DFT results

Crystal; Symmetry; Case; Functional; Total carbon spin population [electrons]; Total magnesium spin population [electrons]; Total silicon spin population [electrons]
4H-SiC; P63mc; pair made of Mg substituting for Si and a Si antisite on the C site, 4H polytype, q = -1, S = 1/2, C(k)–Si(k) pair, ≈C_3v; DD-PBE0 on HSE06 geometries; 0.33; 0.08; 0.59